DFT results

crystal	space group	theory	ρ_calc [g/cm^3]	energy relative to competing phases [meV/atom]	cohesive energy per atom [eV/atom]
Rb₃AuPb₄	Pmmn	r²SCAN	6.41	-37	2.48